Calculated properties

Calculations on cubic double perovskite InO$_{6}$SbSr$_{2}$ with DFT (r2SCAN) yield an average volume per atom of 13.5 Å³/atom.

With DFT (r2SCAN), we obtain for AuGa$_{2}$LaPd (P4/nmm) a La 5d orbital occupancy per atom of 2.0, an occupied La 5d band centre relative to E$_{F}$ of -2.54 eV, a La 4f orbital occupancy per atom of 0.2, an occupied La 4f band centre relative to E$_{F}$ of -1.90 eV, a Pd 4d orbital occupancy per atom of 9.2 and an occupied Pd 4d band centre relative to E$_{F}$ of -3.34 eV.

Calculations on As$_{2}$Ni$_{6}$Sr (P4/mmm) with DFT (r2SCAN) yield a reflectance at a wavelength of 450 nm of 45 %, a reflectance at a wavelength of 550 nm of 56 %, a reflectance at a wavelength of 633 nm of 62 % and a reflectance at a wavelength of 650 nm of 62 %.

Calculations on Hf$_{3}$Ni$_{7}$ (P$\bar{1}$) with DFT (r2SCAN) yield a single-crystal elastic constant C11 of 275 GPa, a single-crystal elastic constant C12 of 139 GPa, a single-crystal elastic constant C13 of 156 GPa, a single-crystal elastic constant C22 of 284 GPa, a single-crystal elastic constant C23 of 148 GPa and a single-crystal elastic constant C33 of 259 GPa.

Calculations on AlMg$_{14}$NiO$_{16}$ (Pmmm) with r²SCAN+U yield a maximum sphere-projected spin moment of 0.93 μB.

With DFT (r2SCAN), we obtain for Bi$_{6}$FO$_{8}$ (R$\bar{3}$) an average volume per atom of 17.0 Å³/atom.

Calculations on PRu$_{5}$V$_{2}$ (Pbam) with DFT (r2SCAN) yield a mean net atomic charge of V from Bader analysis of 1.21 e, a mean net atomic charge of Ru from Bader analysis of -0.42 e and a mean net atomic charge of P from Bader analysis of -0.29 e.

Calculations on Ac$_{2}$O$_{6}$S (C2/c) with DFT (r2SCAN) yield a conduction-band effective mass of 0.47 m₀.

Calculations on Sb$_{6}$Y$_{5}$Zr (C2/m) with r²SCAN+rVV10 yield a computed band-gap energy (incl. SOC) of 0.00 eV.

Calculations on PSc$_{4}$SiTe$_{2}$ (P2/m) with DFT (r2SCAN) yield a plasma frequency ω$_{p}$ of 3.26 eV, a Fermi-surface rms average of v$_{F}$ of 5.23 ×10⁵ m/s, an electrical resistivity times electron MFP of 25.3 ×10⁻¹⁶ Ω m², a ħω_p,min of 2.47 eV, a maximum plasma frequency of 3.67 eV and a ρλ product along the best axis of 20.6 ×10⁻¹⁶ Ω m².

Calculations on Ag$_{2}$Ba$_{6}$Ir (P2$_{1}$/c) with DFT (r2SCAN) yield a density of states at the Fermi level of 0.68 per eV per atom.

With DFT (r2SCAN), we obtain for AlB$_{2}$Co$_{5}$Mg$_{2}$ (P4/mbm) an interband part of Im ε(ω) at a photon energy of 0.5 eV of 61, an interband part of Im ε(ω) at a photon energy of 0.75 eV of 24, an interband part of Im ε(ω) at a photon energy of 1 eV of 23, an interband part of Im ε(ω) at a photon energy of 1.25 eV of 20, an interband part of Im ε(ω) at a photon energy of 1.5 eV of 20 and an interband part of Im ε(ω) at a photon energy of 2 eV of 15.

Calculations on Ni2InSn (Pmm2) with DFT (r2SCAN) yield a Ni 3d orbital occupancy per atom of 8.9, an occupied Ni 3d band centre relative to E$_{F}$ of -2.02 eV, an In 5s orbital occupancy per atom of 1.2, an occupied In 5s band centre relative to E$_{F}$ of -6.18 eV, an In 5p orbital occupancy per atom of 2.3 and an occupied In 5p band centre relative to E$_{F}$ of -3.75 eV.

Calculations on CuRu$_{2}$Zr$_{3}$ (P4/mmm) with DFT (r2SCAN) yield a colour parameter L* of 77, an a* of 0.00, a b* value of 7 and a metric chroma C*$_{ab}$ of 7.

With r²SCAN+rVV10, we obtain for Na$_{6}$Te$_{4}$Zn (P6$_{3}$mc) a mean net atomic charge of Na from Bader analysis of 0.84 e, a mean net atomic charge of Zn from Bader analysis of 0.55 e and a mean net atomic charge of Te from Bader analysis of -1.39 e.

Calculations on AlCa$_{2}$Ir$_{2}$ (C2/c) with DFT (r2SCAN) yield a distance between the nearest iridium and aluminum atoms of 2.49 Å and a distance between the nearest calcium and iridium atoms of 2.98 Å.

Calculations on hexagonal perovskite Ba$_{3}$Ir$_{2}$MgO$_{9}$ with DFT (r2SCAN) yield a modulus of rigidity (G) of 58.7 GPa, a modulus of elasticity of 152 GPa, a Poisson ratio (ν) of 0.29, a crystallographic density D$_{x}$ of 7.86 g/cc, a B of 121 GPa and a universal anisotropy index A^U of 0.31.

With DFT (r2SCAN), we obtain for Al$_{4}$Au$_{3}$CuLa$_{2}$ (P$\bar{4}$m2) a modulus of rigidity (G) of 37.8 GPa, a modulus of elasticity of 101 GPa, a Poisson ratio (ν) of 0.33, a crystallographic density D$_{x}$ of 8.49 g/cc, a B of 101 GPa and a universal anisotropy index A^U of 0.31.

With r²SCAN+rVV10, we obtain for B$_{4}$Cl$_{4}$ILa$_{4}$ (C2/m) a computed band-gap energy (incl. SOC) of 0.00 eV.

With r²SCAN+rVV10, we obtain for PdSe$_{4}$Sn (P2/m) an interband threshold energy E$_{ib}$ of 0.39 eV, a solar energy absorption of an opaque layer of 50 %, a luminous transmittance of a 10 nm thick film of 25 %, a hyperbolic window width of 0.00 eV and an average interband contribution to Im(ε) in the 800–2500 nm range of 16.

With DFT (r2SCAN), we obtain for Sr3Pt8Bi (R3m) an enthalpy of formation of -0.74 eV atom⁻¹.

Calculations on IrAu2Sn6 (Immm) with DFT (r2SCAN) yield a mean net atomic charge of Ir from Bader analysis of -1.29 e, a mean net atomic charge of Au from Bader analysis of -1.01 e and a mean net atomic charge of Sn from Bader analysis of 0.55 e.

Calculations on BGaNa$_{2}$Se$_{4}$ (I$\bar{4}$) with DFT (r2SCAN) yield an average volume per atom of 23.1 Å³/atom.

Calculations on Zr4GaGe3 (Pm) with DFT (r2SCAN) yield an interband part of Im ε(ω) at a photon energy of 0.5 eV of 36, an interband part of Im ε(ω) at a photon energy of 0.75 eV of 32, an interband part of Im ε(ω) at a photon energy of 1 eV of 31, an interband part of Im ε(ω) at a photon energy of 1.25 eV of 26, an interband part of Im ε(ω) at a photon energy of 1.5 eV of 23 and an interband part of Im ε(ω) at a photon energy of 2 eV of 17.